Calculated properties

HSE06 gives TiMnRhSi [F-43m] a conduction-band effective mass of 0.53 mₑ.